Q: What does RPBE give for the bcc Mo Σ11 (113)[1-10] symmetric tilt grain boundary containing Ni (solute coverage of one atom per 0.99 nm²) (remark: only its sign in r2SCAN was checked against measurements)?
A: The change in ideal work of separation per segregant atom, Rice-Wang thermodynamic model, segregant at its most favourable site on either fracture surface (negative if embrittling) is -0.09 eV.

Q: What does PBEsol give for Pt at the coincidence interface of Cu(111) with cubic (3C) SiC(111) terminated by Si (1 solute per 0.72 nm², 13:9 surface unit cell match, twist angle 13.9°, SiC strain -1.4% and -1.4%) (remark: the same calculation in r2SCAN missed its lab check; an idealized interface, with no sites tried inside the SiC; the conductor would break within itself first)?
A: The effect of solute on work of separation, per solute atom, Rice-Wang (positive = cohesion-enhancing, negative = embrittling), Cu-side fracture surface carrying the solute is 0.30 eV.

Task: estimate the r2SCAN result for silicon at the coincidence-lattice interface between the (111) face of Rh and the (001) face of TiN (1 solute per 1.00 nm², 16:11 surface unit cell match, twist angle 4.3°, TiN strain 2.4% and -0.8%) (remark: this method missed its lab check; an idealized interface, with no sites tried inside the TiN; the host has moments that may be an artifact).
Answer: effect of solute on work of separation, per solute atom, Rice-Wang (positive = cohesion-enhancing, negative = embrittling), TiN-side fracture surface carrying the solute 2.39 eV and solute-induced change in the work of separation per unit area, with the solute left on the TiN fracture surface 0.38 J m⁻²

Task: estimate the RPBE result for In at the fcc Cu Σ13 (510)[001] symmetric tilt boundary (solute coverage of one atom per 0.98 nm²) (remark: only its sign in r2SCAN was checked against measurements).
Answer: change in ideal work of separation per segregant atom, Rice-Wang thermodynamic model, segregant at its most favourable site on either fracture surface (negative if embrittling) -0.08 eV

Task: estimate the rev-vdW-DF2 result for Cl substituting for Si at the coincidence interface of B20 CoSi(001) with two sheets of graphene (solute density one per 0.77 nm², 4:15 coincidence cell, 15° rotation, graphene strained by 0.8% and -3%) (remark: the same calculation in r2SCAN missed its lab check; an idealized interface, with no sites tried inside the graphene; the interface was relaxed in a higher electronic state).
Answer: effect of solute on work of separation, per solute atom, Rice-Wang (positive = cohesion-enhancing, negative = embrittling), CoSi-side fracture surface carrying the solute -0.58 eV

Task: estimate the RPBE result for gallium at the (11-21)[1-100] symmetric tilt grain boundary in hcp ruthenium (solute coverage of one atom per 0.84 nm²) (remark: only its sign in r2SCAN was checked against measurements).
Answer: Δ(2γ_int) per solute atom in the Rice-Wang model, solute in the as-cleaved position (negative = embrittling) -1.31 eV

Task: estimate the RPBE+D4 result for Ni on Al sites at the coincidence-matched interface of bilayer graphene with Al3Sc(111) (solute density one per 0.87 nm², 3:16 coincidence cell, 30° rotation, graphene strained by 1.8% and 1.8%) (remark: the same calculation in r2SCAN missed its lab check; an idealized interface, with no sites tried inside the graphene).
Answer: effect of solute on work of separation, per solute atom, Rice-Wang (positive = cohesion-enhancing, negative = embrittling), Al3Sc-side fracture surface carrying the solute 0.00 eV

Q: What does r2SCAN give for Sn substitution for Ti at the (131) TB of C54 TiSi2 (1 solute atom per 0.73 nm², axes chosen with a < b < c) (remark: not checked against measurements; may depend strongly on the coverage)?
A: The change in ideal work of separation per segregant atom, Rice-Wang thermodynamic model, segregant at its most favourable site on either fracture surface (negative if embrittling) is -3.11 eV, the ΔW_sep (solute at its lowest-energy fracture-surface site) is -0.68 J m⁻² and the E_seg^FS (substitutional in bulk TiSi2 → lowest-energy site on either fracture surface, negative = bound) is -3.59 eV.

Task: estimate the RPBE result for S replacing Al at the coincidence-site interface joining the (110) face of NiAl to the N-terminated (000-1) face of wurtzite AlN (1 solute per 0.93 nm², 8:11 surface unit cell match, twist angle 12.4°, AlN strain 3.7% and -2.7%) (remark: the same calculation in r2SCAN missed its lab check; an idealized interface, with no sites tried inside the AlN; a lower, rearranged form isn't counted; the conductor would break within itself first).
Answer: effect of solute on work of separation, per solute atom, Rice-Wang (positive = cohesion-enhancing, negative = embrittling), NiAl-side fracture surface carrying the solute -1.09 eV

Task: estimate the PBEsol result for θ-CuAl2 with Si substituted on Al sites at the (112)[1-10] symmetric tilt grain boundary (solute coverage of one atom per 0.83 nm²) (remark: not checked against measurements; the fracture surfaces are metastable).
Answer: Δ(2γ_int) per solute atom in the Rice-Wang model, solute in the as-cleaved position (negative = embrittling) -0.16 eV

Task: estimate the RPBE result for Nb substituting for Rh at the Σ3 (112)[1-10] symmetric tilt grain boundary in CsCl-type RhAl (one solute atom per 0.87 nm²) (remark: not checked against measurements).
Answer: change in ideal work of separation per segregant atom, Rice-Wang thermodynamic model, segregant at its most favourable site on either fracture surface (negative if embrittling) 0.33 eV

Task: estimate the RPBE result for interstitial B at the Σ9 (221)[1-10] symmetric tilt grain boundary in fluorite CoSi2 (one solute atom per 1.27 nm²) (remark: not checked against measurements; it's nearly two separate defects in one place; on the faces it's nearly two separate defects).
Answer: change in ideal work of separation per segregant atom, Rice-Wang thermodynamic model, segregant at its most favourable site on either fracture surface (negative if embrittling) -0.81 eV